Calculated properties

Task: estimate the transition-state theory with Eckart tunneling on r2SCAN-D4//ωB97X-D3(BJ) result for the gas-phase abstraction Zn(CH3)2 + H → Zn(CH2)(CH3) + H2.
Answer: common logarithm of the high-pressure limiting rate coefficient in cm³ molecule⁻¹ s⁻¹ at 100 °C -11.2, common logarithm of the high-pressure limiting rate coefficient in cm³ molecule⁻¹ s⁻¹ at 200 °C -11.0, common logarithm of the high-pressure limiting rate coefficient in cm³ molecule⁻¹ s⁻¹ at 300 °C -10.9 and common logarithm of the high-pressure limiting rate coefficient in cm³ molecule⁻¹ s⁻¹ at 400 °C -10.7

Q: What does transition-state theory with Eckart tunneling on PBE0-D3(BJ)//ωB97X-D3(BJ) give for the Al(CH3)2 + CH4 abstraction channel of the gas-phase AlH(CH3)2 + CH3 reaction?
A: The common logarithm of the high-pressure limiting rate coefficient in cm³ molecule⁻¹ s⁻¹ at 100 °C is -12.4, the common logarithm of the high-pressure limiting rate coefficient in cm³ molecule⁻¹ s⁻¹ at 200 °C is -12.5, the common logarithm of the high-pressure limiting rate coefficient in cm³ molecule⁻¹ s⁻¹ at 300 °C is -12.6 and the common logarithm of the high-pressure limiting rate coefficient in cm³ molecule⁻¹ s⁻¹ at 400 °C is -12.6.

Q: What does transition-state theory with Eckart tunneling on ωB97M-V//ωB97X-D3(BJ) give for the gas-phase abstraction Ru(C6H6)(chd) + CH3 → Ru(cyclo[CH2CHCHCHCHCH])(C6H6) + CH4 (chd: 1,3-cyclohexadiene) (remark: not checked against measurements)?
A: The common logarithm of the high-pressure limiting rate coefficient in cm³ molecule⁻¹ s⁻¹ at 100 °C is -18.1, the common logarithm of the high-pressure limiting rate coefficient in cm³ molecule⁻¹ s⁻¹ at 200 °C is -17.3, the common logarithm of the high-pressure limiting rate coefficient in cm³ molecule⁻¹ s⁻¹ at 300 °C is -16.6 and the common logarithm of the high-pressure limiting rate coefficient in cm³ molecule⁻¹ s⁻¹ at 400 °C is -16.1.

Q: What does transition-state theory with Eckart tunneling on r2SCAN-D4//ωB97X-D3(BJ) give for the protolytic elimination of HCl from WOCl4 + CH3OH to form WO(CH3O)Cl3 in the gas phase (remark: the same calculation in ωB97M-V missed its lab check on rates)?
A: The common logarithm of the high-pressure limiting rate coefficient in cm³ molecule⁻¹ s⁻¹ at 100 °C is -12.5, the common logarithm of the high-pressure limiting rate coefficient in cm³ molecule⁻¹ s⁻¹ at 200 °C is -12.8, the common logarithm of the high-pressure limiting rate coefficient in cm³ molecule⁻¹ s⁻¹ at 300 °C is -13.0 and the common logarithm of the high-pressure limiting rate coefficient in cm³ molecule⁻¹ s⁻¹ at 400 °C is -13.1.

Q: What does transition-state theory with Eckart tunneling on ωB97M-V//ωB97X-D3(BJ) give for the gas-phase protolysis RuCp2 + HCl → RuCpCl + CpH (remark: this method missed its lab check on rates)?
A: The common logarithm of the high-pressure limiting rate coefficient in cm³ molecule⁻¹ s⁻¹ at 100 °C is -34.8, the common logarithm of the high-pressure limiting rate coefficient in cm³ molecule⁻¹ s⁻¹ at 200 °C is -30.0, the common logarithm of the high-pressure limiting rate coefficient in cm³ molecule⁻¹ s⁻¹ at 300 °C is -26.9 and the common logarithm of the high-pressure limiting rate coefficient in cm³ molecule⁻¹ s⁻¹ at 400 °C is -24.7.

Task: estimate the transition-state theory with Eckart tunneling on r2SCAN-D4//ωB97X-D3(BJ) result for the gas-phase reaction Ru(C2H5)Cp(CO) + Si(OOH)(OSiH3)3 → RuH(OOSi(OSiH3)3)(C2H5)Cp(CO) (second reactant: a molecular model of a hydroperoxide; surface modeled: silica) (remark: not checked against measurements).
Answer: common logarithm of the high-pressure limiting rate coefficient in cm³ molecule⁻¹ s⁻¹ at 100 °C -20.2, common logarithm of the high-pressure limiting rate coefficient in cm³ molecule⁻¹ s⁻¹ at 200 °C -19.6, common logarithm of the high-pressure limiting rate coefficient in cm³ molecule⁻¹ s⁻¹ at 300 °C -19.2 and common logarithm of the high-pressure limiting rate coefficient in cm³ molecule⁻¹ s⁻¹ at 400 °C -18.8

Task: estimate the transition-state theory with Eckart tunneling on PW6B95-D3(BJ)//ωB97X-D3(BJ) result for the protolytic elimination of C2H6 from Zn(C2H5)2 + HI to form Zn(C2H5)I in the gas phase (remark: the same calculation in ωB97M-V missed its lab check on rates).
Answer: common logarithm of the high-pressure limiting rate coefficient in cm³ molecule⁻¹ s⁻¹ at 100 °C -15.5, common logarithm of the high-pressure limiting rate coefficient in cm³ molecule⁻¹ s⁻¹ at 200 °C -15.0, common logarithm of the high-pressure limiting rate coefficient in cm³ molecule⁻¹ s⁻¹ at 300 °C -14.7 and common logarithm of the high-pressure limiting rate coefficient in cm³ molecule⁻¹ s⁻¹ at 400 °C -14.4

Q: What does transition-state theory with Eckart tunneling on PBE0-D3(BJ)//ωB97X-D3(BJ) give for the gas-phase ligand exchange Ru(C2H5)Cp(CO)2 + AlH3 → RuH(C2H5)(CO)2 + AlH2Cp (remark: not checked against measurements)?
A: The common logarithm of the high-pressure limiting rate coefficient in cm³ molecule⁻¹ s⁻¹ at 100 °C is -20.4, the common logarithm of the high-pressure limiting rate coefficient in cm³ molecule⁻¹ s⁻¹ at 200 °C is -18.8, the common logarithm of the high-pressure limiting rate coefficient in cm³ molecule⁻¹ s⁻¹ at 300 °C is -17.9 and the common logarithm of the high-pressure limiting rate coefficient in cm³ molecule⁻¹ s⁻¹ at 400 °C is -17.2.

Task: estimate the transition-state theory with Eckart tunneling on r2SCAN-D4//ωB97X-D3(BJ) result for RhCl(CO)2 + CH3OH → RhH(CH3O)Cl(CO)2 (gas phase, oxidative addition) (remark: the same calculation in ωB97M-V missed its lab check on rates; may be far slower at low pressure).
Answer: common logarithm of the high-pressure limiting rate coefficient in cm³ molecule⁻¹ s⁻¹ at 100 °C -20.9, common logarithm of the high-pressure limiting rate coefficient in cm³ molecule⁻¹ s⁻¹ at 200 °C -19.6, common logarithm of the high-pressure limiting rate coefficient in cm³ molecule⁻¹ s⁻¹ at 300 °C -18.7 and common logarithm of the high-pressure limiting rate coefficient in cm³ molecule⁻¹ s⁻¹ at 400 °C -18.0

Q: What does transition-state theory with Eckart tunneling on ωB97M-V//ωB97X-D3(BJ) give for the gas-phase reaction Ru(C2H5)Cp(CO)2 + Si(OH)4 → Ru(OSi(OH)3)(C2H5)(CO)2 + CpH (second reactant: a molecular model of a silanol, in a model with no Si-H; surface modeled: silica) (remark: not checked against measurements; another of the model's groups binds in the highest saddle, which may lie too low; part of the path wasn't followed, so the barrier may be higher)?
A: The common logarithm of the high-pressure limiting rate coefficient in cm³ molecule⁻¹ s⁻¹ at 100 °C is -33.8, the common logarithm of the high-pressure limiting rate coefficient in cm³ molecule⁻¹ s⁻¹ at 200 °C is -30.2, the common logarithm of the high-pressure limiting rate coefficient in cm³ molecule⁻¹ s⁻¹ at 300 °C is -27.8 and the common logarithm of the high-pressure limiting rate coefficient in cm³ molecule⁻¹ s⁻¹ at 400 °C is -26.1.

Q: What does transition-state theory with Eckart tunneling on PBE0-D3(BJ)//ωB97X-D3(BJ) give for the homogeneous gas-phase silylation step AlCl3 + SiHCl3 → Al(SiCl3)Cl2 + HCl (remark: not checked against measurements)?
A: The common logarithm of the high-pressure limiting rate coefficient in cm³ molecule⁻¹ s⁻¹ at 100 °C is -33.6, the common logarithm of the high-pressure limiting rate coefficient in cm³ molecule⁻¹ s⁻¹ at 200 °C is -29.5, the common logarithm of the high-pressure limiting rate coefficient in cm³ molecule⁻¹ s⁻¹ at 300 °C is -26.9 and the common logarithm of the high-pressure limiting rate coefficient in cm³ molecule⁻¹ s⁻¹ at 400 °C is -25.0.

Q: What does transition-state theory with Eckart tunneling on ωB97M-V//ωB97X-D3(BJ) give for Co(CO)3 + HCl → CoHCl(CO)3 (gas phase, oxidative addition) (remark: this method missed its lab check on rates; overstated, as the saddle lies below the reactants; may be far slower at low pressure)?
A: The common logarithm of the high-pressure limiting rate coefficient in cm³ molecule⁻¹ s⁻¹ at 100 °C is -11.5, the common logarithm of the high-pressure limiting rate coefficient in cm³ molecule⁻¹ s⁻¹ at 200 °C is -11.6, the common logarithm of the high-pressure limiting rate coefficient in cm³ molecule⁻¹ s⁻¹ at 300 °C is -11.6 and the common logarithm of the high-pressure limiting rate coefficient in cm³ molecule⁻¹ s⁻¹ at 400 °C is -11.6.

Task: estimate the transition-state theory with Eckart tunneling on PW6B95-D3(BJ)//ωB97X-D3(BJ) result for the protolytic elimination of HCl from WOCl4 + HCOOH to form WO(HCOO)Cl3 in the gas phase (remark: the same calculation in ωB97M-V missed its lab check on rates; overstated, as the saddle lies below the reactants).
Answer: common logarithm of the high-pressure limiting rate coefficient in cm³ molecule⁻¹ s⁻¹ at 100 °C -13.5, common logarithm of the high-pressure limiting rate coefficient in cm³ molecule⁻¹ s⁻¹ at 200 °C -13.6, common logarithm of the high-pressure limiting rate coefficient in cm³ molecule⁻¹ s⁻¹ at 300 °C -13.6 and common logarithm of the high-pressure limiting rate coefficient in cm³ molecule⁻¹ s⁻¹ at 400 °C -13.6

Task: estimate the transition-state theory with Eckart tunneling on PW6B95-D3(BJ)//ωB97X-D3(BJ) result for the protolytic elimination of HCl from HfCl4 + H2O2 to form Hf(OOH)Cl3 in the gas phase (remark: the same calculation in ωB97M-V missed its lab check on rates).
Answer: common logarithm of the high-pressure limiting rate coefficient in cm³ molecule⁻¹ s⁻¹ at 100 °C -14.7, common logarithm of the high-pressure limiting rate coefficient in cm³ molecule⁻¹ s⁻¹ at 200 °C -14.5, common logarithm of the high-pressure limiting rate coefficient in cm³ molecule⁻¹ s⁻¹ at 300 °C -14.4 and common logarithm of the high-pressure limiting rate coefficient in cm³ molecule⁻¹ s⁻¹ at 400 °C -14.3

Task: estimate the transition-state theory with Eckart tunneling on PW6B95-D3(BJ)//ωB97X-D3(BJ) result for the homogeneous gas reaction in which Ir(CH2CHCH2)(CO)3 and SiH2Cl2 swap ligands to yield IrCl(CO)3 and SiH2ClCH2CHCH2 (remark: not checked against measurements; part of the path wasn't followed, so the barrier may be higher).
Answer: common logarithm of the high-pressure limiting rate coefficient in cm³ molecule⁻¹ s⁻¹ at 100 °C -29.5, common logarithm of the high-pressure limiting rate coefficient in cm³ molecule⁻¹ s⁻¹ at 200 °C -26.5, common logarithm of the high-pressure limiting rate coefficient in cm³ molecule⁻¹ s⁻¹ at 300 °C -24.5 and common logarithm of the high-pressure limiting rate coefficient in cm³ molecule⁻¹ s⁻¹ at 400 °C -23.1

Q: What does transition-state theory with Eckart tunneling on ωB97M-V//ωB97X-D3(BJ) give for the homogeneous gas reaction in which VOCl3 and BH3 swap ligands to yield VH(O)Cl2 and BH2Cl (remark: not checked against measurements; overstated, as the saddle lies below the reactants)?
A: The common logarithm of the high-pressure limiting rate coefficient in cm³ molecule⁻¹ s⁻¹ at 100 °C is -12.8, the common logarithm of the high-pressure limiting rate coefficient in cm³ molecule⁻¹ s⁻¹ at 200 °C is -13.0, the common logarithm of the high-pressure limiting rate coefficient in cm³ molecule⁻¹ s⁻¹ at 300 °C is -13.0 and the common logarithm of the high-pressure limiting rate coefficient in cm³ molecule⁻¹ s⁻¹ at 400 °C is -13.1.

Q: What does transition-state theory with Eckart tunneling on r2SCAN-D4//ωB97X-D3(BJ) give for the gas-phase oxidative addition Ru(C2H5)Cp(CO) + H2O → RuH(C2H5)Cp(OH)(CO) (remark: the same calculation in ωB97M-V missed its lab check on rates; may be far slower at low pressure)?
A: The common logarithm of the high-pressure limiting rate coefficient in cm³ molecule⁻¹ s⁻¹ at 100 °C is -23.9, the common logarithm of the high-pressure limiting rate coefficient in cm³ molecule⁻¹ s⁻¹ at 200 °C is -21.7, the common logarithm of the high-pressure limiting rate coefficient in cm³ molecule⁻¹ s⁻¹ at 300 °C is -20.2 and the common logarithm of the high-pressure limiting rate coefficient in cm³ molecule⁻¹ s⁻¹ at 400 °C is -19.1.

Task: estimate the transition-state theory with Eckart tunneling on PBE0-D3(BJ)//ωB97X-D3(BJ) result for the gas-phase reaction Ru(C2H5)Cp(CO)2 + cyclo[OSiH2OSiH2OSiH2] → Ru(OSiH2OSiH2OSiH2CH2CH3)Cp(CO)2 (second reactant: a molecular model of a siloxane ring of three Si; surface modeled: silica) (remark: not checked against measurements; part of the path wasn't followed, so the barrier may be higher).
Answer: common logarithm of the high-pressure limiting rate coefficient in cm³ molecule⁻¹ s⁻¹ at 100 °C -49.8, common logarithm of the high-pressure limiting rate coefficient in cm³ molecule⁻¹ s⁻¹ at 200 °C -42.6, common logarithm of the high-pressure limiting rate coefficient in cm³ molecule⁻¹ s⁻¹ at 300 °C -37.9 and common logarithm of the high-pressure limiting rate coefficient in cm³ molecule⁻¹ s⁻¹ at 400 °C -34.5

Q: What does transition-state theory with Eckart tunneling on r2SCAN-D4//ωB97X-D3(BJ) give for the gas-phase abstraction Co(tmeda)Cl2 + H → Co(CH3N(CH3)CH2CHN(CH3)CH3)Cl2 + H2 (tmeda: tetramethylethylenediamine) (remark: not checked against measurements; spin-contaminated; part of the path wasn't followed, so the barrier may be higher)?
A: The common logarithm of the high-pressure limiting rate coefficient in cm³ molecule⁻¹ s⁻¹ at 100 °C is -9.1, the common logarithm of the high-pressure limiting rate coefficient in cm³ molecule⁻¹ s⁻¹ at 200 °C is -9.3, the common logarithm of the high-pressure limiting rate coefficient in cm³ molecule⁻¹ s⁻¹ at 300 °C is -9.5 and the common logarithm of the high-pressure limiting rate coefficient in cm³ molecule⁻¹ s⁻¹ at 400 °C is -9.6.

Q: What does transition-state theory with Eckart tunneling on r2SCAN-D4//ωB97X-D3(BJ) give for the gas-phase protolysis Rh(EtCp)(CO)2 + HI → RhI(CO)2 + EtCpH (EtCpH: 1-ethylcyclopentadiene) (remark: the same calculation in ωB97M-V missed its lab check on rates)?
A: The common logarithm of the high-pressure limiting rate coefficient in cm³ molecule⁻¹ s⁻¹ at 100 °C is -21.6, the common logarithm of the high-pressure limiting rate coefficient in cm³ molecule⁻¹ s⁻¹ at 200 °C is -19.9, the common logarithm of the high-pressure limiting rate coefficient in cm³ molecule⁻¹ s⁻¹ at 300 °C is -18.9 and the common logarithm of the high-pressure limiting rate coefficient in cm³ molecule⁻¹ s⁻¹ at 400 °C is -18.1.

Q: What does transition-state theory with Eckart tunneling on PBE0-D3(BJ)//ωB97X-D3(BJ) give for the bimolecular gas-phase insertion step SiF2 + PtCl2(CO)2 → Pt(SiClF2)Cl(CO)2 (remark: the same calculation in ωB97M-V missed its lab check on rates; a lower saddle may exist; overstated, as the saddle lies below the reactants; may be far slower at low pressure)?
A: The common logarithm of the high-pressure limiting rate coefficient in cm³ molecule⁻¹ s⁻¹ at 100 °C is -11.9, the common logarithm of the high-pressure limiting rate coefficient in cm³ molecule⁻¹ s⁻¹ at 200 °C is -12.4, the common logarithm of the high-pressure limiting rate coefficient in cm³ molecule⁻¹ s⁻¹ at 300 °C is -12.7 and the common logarithm of the high-pressure limiting rate coefficient in cm³ molecule⁻¹ s⁻¹ at 400 °C is -13.0.

Task: estimate the transition-state theory with Eckart tunneling on PBE0-D3(BJ)//ωB97X-D3(BJ) result for the gas-phase reaction Al(CH3)3 + Si(OH)(OSiH3)3 → Al(CH3)2(OH) + Si(CH3)(OSiH3)3 (second reactant: a molecular model of a lone silanol; surface modeled: silica) (remark: not checked against measurements).
Answer: common logarithm of the high-pressure limiting rate coefficient in cm³ molecule⁻¹ s⁻¹ at 100 °C -19.5, common logarithm of the high-pressure limiting rate coefficient in cm³ molecule⁻¹ s⁻¹ at 200 °C -18.9, common logarithm of the high-pressure limiting rate coefficient in cm³ molecule⁻¹ s⁻¹ at 300 °C -18.4 and common logarithm of the high-pressure limiting rate coefficient in cm³ molecule⁻¹ s⁻¹ at 400 °C -18.1

Q: What does transition-state theory with Eckart tunneling on ωB97M-V//ωB97X-D3(BJ) give for the homogeneous gas-phase silylation step HfF4 + Si2H6 → Hf(SiH3)F3 + SiH3F (remark: not checked against measurements)?
A: The common logarithm of the high-pressure limiting rate coefficient in cm³ molecule⁻¹ s⁻¹ at 100 °C is -32.9, the common logarithm of the high-pressure limiting rate coefficient in cm³ molecule⁻¹ s⁻¹ at 200 °C is -28.9, the common logarithm of the high-pressure limiting rate coefficient in cm³ molecule⁻¹ s⁻¹ at 300 °C is -26.2 and the common logarithm of the high-pressure limiting rate coefficient in cm³ molecule⁻¹ s⁻¹ at 400 °C is -24.3.

Task: estimate the transition-state theory with Eckart tunneling on r2SCAN-D4//ωB97X-D3(BJ) result for the gas-phase addition RuO4 + SiH4 → RuO2(SiH3O)(OH) (remark: not checked against measurements; may be far slower at low pressure).
Answer: common logarithm of the high-pressure limiting rate coefficient in cm³ molecule⁻¹ s⁻¹ at 100 °C -15.8, common logarithm of the high-pressure limiting rate coefficient in cm³ molecule⁻¹ s⁻¹ at 200 °C -15.0, common logarithm of the high-pressure limiting rate coefficient in cm³ molecule⁻¹ s⁻¹ at 300 °C -14.5 and common logarithm of the high-pressure limiting rate coefficient in cm³ molecule⁻¹ s⁻¹ at 400 °C -14.1

Q: What does transition-state theory with Eckart tunneling on ωB97M-V//ωB97X-D3(BJ) give for the gas-phase reaction HfCpCl3 + Si(OOH)(OSiH3)3 → Hf(OOSi(OSiH3)3)CpCl2 + HCl (second reactant: a molecular model of a hydroperoxide; surface modeled: silica) (remark: not checked against measurements; another of the model's groups binds in the highest saddle, which may lie too low; overstated, as the saddle lies below the reactants)?
A: The common logarithm of the high-pressure limiting rate coefficient in cm³ molecule⁻¹ s⁻¹ at 100 °C is -15.9, the common logarithm of the high-pressure limiting rate coefficient in cm³ molecule⁻¹ s⁻¹ at 200 °C is -16.4, the common logarithm of the high-pressure limiting rate coefficient in cm³ molecule⁻¹ s⁻¹ at 300 °C is -16.6 and the common logarithm of the high-pressure limiting rate coefficient in cm³ molecule⁻¹ s⁻¹ at 400 °C is -16.8.

Q: What does transition-state theory with Eckart tunneling on PBE0-D3(BJ)//ωB97X-D3(BJ) (ωB97X-V for some structures) give for the gas-phase reaction WCl5 + Si(NH2)4 → W(NHSi(NH2)3)Cl4 + HCl (second reactant: a molecular model of an amino group; surface modeled: silicon nitride) (remark: not checked against measurements; another of the model's groups binds in the highest saddle, which may lie too low; a far lower saddle may exist; overstated, as the saddle lies below the reactants; strong spin-orbit coupling is left out)?
A: The common logarithm of the high-pressure limiting rate coefficient in cm³ molecule⁻¹ s⁻¹ at 100 °C is -12.9, the common logarithm of the high-pressure limiting rate coefficient in cm³ molecule⁻¹ s⁻¹ at 200 °C is -13.6, the common logarithm of the high-pressure limiting rate coefficient in cm³ molecule⁻¹ s⁻¹ at 300 °C is -14.0 and the common logarithm of the high-pressure limiting rate coefficient in cm³ molecule⁻¹ s⁻¹ at 400 °C is -14.2.

Task: estimate the transition-state theory with Eckart tunneling on ωB97M-V//ωB97X-D3(BJ) result for the gas-phase abstraction MoH2Cp2 + OH → MoHCp2 + H2O (remark: not checked against measurements; overstated, as the saddle lies below the reactants).
Answer: common logarithm of the high-pressure limiting rate coefficient in cm³ molecule⁻¹ s⁻¹ at 100 °C -9.6, common logarithm of the high-pressure limiting rate coefficient in cm³ molecule⁻¹ s⁻¹ at 200 °C -10.1, common logarithm of the high-pressure limiting rate coefficient in cm³ molecule⁻¹ s⁻¹ at 300 °C -10.4 and common logarithm of the high-pressure limiting rate coefficient in cm³ molecule⁻¹ s⁻¹ at 400 °C -10.7

Task: estimate the transition-state theory with Eckart tunneling on PBE0-D3(BJ)//ωB97X-D3(BJ) result for the gas-phase silylation Ir(MeCp)(chd) + SiH4 → Ir(SiH3)(chd) + MeCpH (MeCpH: 1-methylcyclopentadiene, chd: 1,3-cyclohexadiene) (remark: not checked against measurements; in ωB97M-V at 300 °C it's limited by the products' separation, so only an upper bound; part of the path wasn't followed, so the barrier may be higher).
Answer: common logarithm of the high-pressure limiting rate coefficient in cm³ molecule⁻¹ s⁻¹ at 100 °C -34.6, common logarithm of the high-pressure limiting rate coefficient in cm³ molecule⁻¹ s⁻¹ at 200 °C -28.6, common logarithm of the high-pressure limiting rate coefficient in cm³ molecule⁻¹ s⁻¹ at 300 °C -24.7 and common logarithm of the high-pressure limiting rate coefficient in cm³ molecule⁻¹ s⁻¹ at 400 °C -22.0

Q: What does transition-state theory with Eckart tunneling on r2SCAN-D4//ωB97X-D3(BJ) give for the gas-phase reaction MoOCl4 + SiH(OSiH3)3 → MoH(OSi(OSiH3)3)Cl4 (second reactant: a molecular model of a hydride; surface modeled: silica) (remark: not checked against measurements)?
A: The common logarithm of the high-pressure limiting rate coefficient in cm³ molecule⁻¹ s⁻¹ at 100 °C is -29.0, the common logarithm of the high-pressure limiting rate coefficient in cm³ molecule⁻¹ s⁻¹ at 200 °C is -26.3, the common logarithm of the high-pressure limiting rate coefficient in cm³ molecule⁻¹ s⁻¹ at 300 °C is -24.5 and the common logarithm of the high-pressure limiting rate coefficient in cm³ molecule⁻¹ s⁻¹ at 400 °C is -23.2.

Task: estimate the transition-state theory with Eckart tunneling on PBE0-D3(BJ)//ωB97X-D3(BJ) result for the homogeneous gas reaction of MoO3 with CO yielding MoO2 and CO2 by transfer of an oxygen atom (remark: the same calculation in ωB97M-V missed its lab check on rates; in ωB97M-V at 300 °C it's limited by the products' separation, so only an upper bound; part of the path wasn't followed, so the barrier may be higher; needs a change of spin, so may be far slower; overstated, as the saddle lies below the reactants; the pair may be trapped as a complex).
Answer: common logarithm of the limiting high-pressure second-order rate constant in cm³/(molecule·s) at 100 °C via the singlet pathway -9.4, common logarithm of the limiting high-pressure second-order rate constant in cm³/(molecule·s) at 200 °C via the singlet pathway -9.4, common logarithm of the limiting high-pressure second-order rate constant in cm³/(molecule·s) at 300 °C via the singlet pathway -9.4 and common logarithm of the limiting high-pressure second-order rate constant in cm³/(molecule·s) at 400 °C via the singlet pathway -9.4

Task: estimate the transition-state theory with Eckart tunneling on PBE0-D3(BJ)//ωB97X-D3(BJ) result for Mo(CO)5 + H2O → MoH(OH)(CO)5 (gas phase, oxidative addition) (remark: the same calculation in ωB97M-V missed its lab check on rates; may be far slower at low pressure).
Answer: common logarithm of the high-pressure limiting rate coefficient in cm³ molecule⁻¹ s⁻¹ at 100 °C -28.4, common logarithm of the high-pressure limiting rate coefficient in cm³ molecule⁻¹ s⁻¹ at 200 °C -25.1, common logarithm of the high-pressure limiting rate coefficient in cm³ molecule⁻¹ s⁻¹ at 300 °C -22.9 and common logarithm of the high-pressure limiting rate coefficient in cm³ molecule⁻¹ s⁻¹ at 400 °C -21.3

Q: What does transition-state theory with Eckart tunneling on r2SCAN-D4//ωB97X-D3(BJ) give for the protolytic elimination of HCl from MoCl4 + CH3OH to form Mo(CH3O)Cl3 in the gas phase (remark: the same calculation in ωB97M-V missed its lab check on rates)?
A: The common logarithm of the high-pressure limiting rate coefficient in cm³ molecule⁻¹ s⁻¹ at 100 °C is -12.8, the common logarithm of the high-pressure limiting rate coefficient in cm³ molecule⁻¹ s⁻¹ at 200 °C is -12.9, the common logarithm of the high-pressure limiting rate coefficient in cm³ molecule⁻¹ s⁻¹ at 300 °C is -12.9 and the common logarithm of the high-pressure limiting rate coefficient in cm³ molecule⁻¹ s⁻¹ at 400 °C is -12.9.